Computed values

Zr8O3N2 (C2/m), (100) surface / r²SCAN / γ_surf 1.6 J/m2
Pb3Pa (Pm-3m), (111) surface / r²SCAN / γ_surf 0.6 J/m2
Hg3SeS2 (Cc) / vdW-DF-cx / magnetic moment 0.0 Bohr magnetons per atom
monoclinic monocalcium gallate, (100) surface / r²SCAN / γ_surf 1.2 J/m2
Ga3LaSr (Cmcm), NSP calculation / r²SCAN+rVV10 / E_f -0.6 eV per atom
orthorhombic silver indium disulfide / HSE06 / E_f -0.6 eV per atom
wolframite-type ScNbO4 (P2/c), temperature: 300 / Boltzmann equation in the hybrid HSE06 / average κ_L at room temperature (HSE06, BTE) 8.50 W/(m K) / lattice contribution to the thermal conductivity at room temperature, minimized over direction (Boltzmann equation, HSE06 hybrid functional) 5.90 W/(m K) / lattice thermal conductivity anisotropy ratio κ_max/κ_min at room temperature (BTE, HSE06) 1.83 / mode-averaged relative phonon linewidth ⟨Γ/ω⟩ (HSE06 + BTE, 300 K) 1.85 % / κ_C/(κ_P + κ_C) at room temperature (phonon BTE, HSE06) 5.98 %
SnPtSc2 (P21/m) / r²SCAN / rigidity modulus 49 GPa / elastic modulus 127 GPa
CdSc2O4 (Fd-3m) / DD-RSH-CAM with spin-orbit coupling / calculated DD-RSH-CAM minimum direct gap minus fundamental gap 0.00 eV
Ti2ZnN (P63/mmc) / phonons alone in r²SCAN, at 300 K / electron λ_mfp (300 K, r2SCAN, any SOC correction applied) 5.3 nm / phonon-limited electrical resistivity at room temperature 34.67 μΩ-cm
AlCdSbTe (R3m), temperature: 600, bands: hse06, carriers: electrons, doping: 19 / strained cells' stresses (r²SCAN+rVV10) / longitudinal modulus used as AMSET input 79 GPa
V2BiLaO8 (I-4m2) / HSE06 / calculated minimum direct band gap 4.81 eV / D_calc 5.43 g/cm3 / energy above the convex hull of competing phases 6 meV atom⁻¹
TaSBr (F-43m) / r²SCAN (remark: the magnetic order is undecided) / magnetic moment 0.2 Bohr magnetons per atom
CdHg2MgSe4 (I-42m) / a calculation of effective masses (r²SCAN on HSE06's structure, without spin-orbit coupling) / energy separation to the next band at the valence band maximum 0.00 eV
Cu2Ni7 (I4/mmm) / r²SCAN (remark: the magnetic order is undecided) / maximum local magnetic moment 0.82 μ_B / net magnetization 0.58 T / absolute DOS spin polarization at E_F 69 % / energy of the lowest non-ferromagnetic order relative to the ferromagnetic state 1 meV per magnetic atom
MoAl5 (R-3c), (11-20) surface / r²SCAN / γ_surf 1.5 J/m2
SnNb (P213), (100) surface / r²SCAN / γ_surf 1.3 J/m2
trithorium tetranitride (R-3m), temperature: 300 / Boltzmann equation in PBEsol / PBEsol-BTE ⟨κ_lat⟩ at room temperature 6.21 W/(m K) / lowest directional κ_L at room temperature from the PBEsol phonon Boltzmann transport equation 4.94 W/(m K) / κ_L,max/κ_L,min at room temperature from the PBEsol phonon BTE 1.38 / average phonon linewidth-to-frequency ratio at room temperature from the Boltzmann transport equation with PBEsol 3.00 % / interband tunnelling share of κ_lat at room temperature (Boltzmann equation, PBEsol functional) 8.00 %
ZnBe2Se3 (Cc) / HSE06 / calculated minimum direct band gap 3.81 eV
delafossite silver indium oxide / r²SCANh / E_f -1.2 eV per atom
GaTi4N3 (P63/mmc), double counting: following, bands: r2scan, kelvin: 600, wavelength: 5000 / r²SCAN+DMFT at 600 K with no U on the anions / E_g from paramagnetic DMFT optics 0.0 eV / DMFT-calculated reflectivity R at λ = 5000 nm 78 % / DMFT absorption coefficient at 5000 nm 20.5 per μm / optical spectral weight ratio SW_DMFT/SW_band (0.5 eV cutoff) 113 % / α_sol (flat surface, DMFT) 38.4 % / T_vis of a 10 nm metal film from DMFT 31 %
GaPdLi2 (F-43m) / r²SCAN / √⟨v_F²⟩ 9.42 10⁵ m/s / ω_p (E ∥ a) 7.60 eV / plasma frequency ω_p along b 7.60 eV / intraband plasma frequency for c-axis polarisation 7.60 eV
Bi2K5Sb2 (C2/m) / r²SCAN+rVV10, from the Fermi surface / average Drude plasma frequency 1.19 eV
chalcopyrite BeSiAs2, temperature: 300, mass of: Si, mass: 72.6 / Boltzmann equation in r²SCAN, with Si's mass set to 72.6 / wave-like tunneling fraction of the lattice thermal conductivity at room temperature from the Boltzmann transport equation in r2SCAN with the mass of one element altered 0.29 % / four-phonon contribution to the total scattering rate of heat-carrying phonons at room temperature with one element's mass modified (BTE, r2SCAN) 5.7 % / phonon mean free path at 50% cumulative lattice thermal conductivity at room temperature (BTE, r2SCAN, one element's mass changed) 490.4 nm / κ_L along a at room temperature (BTE, r2SCAN, one element's mass modified) 59.05 W/(m K) / r2SCAN lattice thermal conductivity κ_lat in the b direction at room temperature from the Boltzmann transport equation with one element's mass altered 59.05 W/(m K) / r²SCAN Boltzmann transport lattice thermal conductivity κ_lat along c at room temperature with an artificial mass for one element 57.59 W/(m K)
InAg2K2 (Immm) / r²SCAN / magnetic moment 0.0 Bohr magnetons per atom
Th2Tl (I4/mcm), (111) surface / r²SCAN / work function Φ 3.4 eV
Rh5Pt4 (I4/mmm) / the Boltzmann equation for a metal (r²SCAN, scaled by Ziman's formula, with PBEsol's spin-orbit correction) / ρ_ph(77 K) from Ziman's formula (r2SCAN, with any SOC correction) 2.60 μΩ-cm
Be3Ni2Zr (P6/mmm) / r²SCAN+rVV10 / average volume per atom 11 Å³/atom
ordered PbTe0.5Se0.5 (R-3m) / AMSET without the carriers' screening of phonons (r²SCAN's bands fitted to HSE06's, with spin-orbit coupling) / μ_n from AMSET at 900 K and 10¹⁹ electrons/cm³ 124 cm² V⁻¹ s⁻¹
Ba2WO5 (Pnma) / derived from AMSET without the carriers' screening of phonons (r²SCAN's bands fitted to HSE06's, with spin-orbit coupling), and from the phonons' Boltzmann equation (r²SCAN) / n-type zT_max at 900 K with κ_lat extrapolated from 300 K 0.199
V2TiO4 (Cmmm) / r²SCAN+rVV10 with the gap of HSE06, with independent particles / imaginary refractive index k of the film at 193 nm 0.31 / real part of the film's complex refractive index at 193 nm 2.06
Ga3CuTi5 (P63/mcm) / GGA-PBEsol / average volume per atom 15 Å³/atom